RPBE-D3//r²SCAN+rVV10 run on Si2H6/hydroxylated wz-ZnO(0001) with a bridging OH coverage of 5.6 nm⁻², coverage 0.92 per nm², reacted: split into 2 × SiH3 (on O), 1 Si-Si bond opened (remark: not checked against measurements; electrons probably enter the slab's conduction band, so it's sensitive to the cell and method; the slab has an unscreened polarization field; other products may be lower) finished: adsorption energy of the reacted state relative to the gas-phase molecule (negative if exothermic) = -1.80 eV